DFT results

Within revPBE, fcc NiH is found to have a theoretical band-gap energy of 0.00 eV.